DFT results

With r2SCAN-D4/SMD//B3LYP-D4, we obtain for the aqueous cleavage of the Si-O bond of Si(OH)3-OC2H5 (a cluster model of deposited SiO2) by F⁻ (3 additional explicit H₂O, etchant at 1 mol L⁻¹, associative reaction path) (remark: this method missed its lab check) a Gibbs energy of activation at 25 °C taken as the largest increase from the reactants or any preceding minimum of 62.4 kJ mol⁻¹ and a log10(k_Eyring/s⁻¹) per bond at 25 °C with 1 mol/L etchant of 1.9.
Calculations on a C atom (bonded to O and 2 C, and to Si of the surface) of intact adsorbed hexafluoroacetylacetone (enol) on bare C54-TiSi2(001) (coverage 0.64 per nm²) with RPBE ΔSCF on r2SCAN+rVV10 geometries (remark: not checked against measurements; the thin slab distorts; the surface is metastable, as it has a lower form) yield a core-level C 1s binding-energy shift (relative to C bonded to O and 2 C in gaseous Hhfac, 1.31, 1.36 and 1.52 Å from its heavy neighbours, after adding the adsorbate-free surface's work function) of -3.60 eV.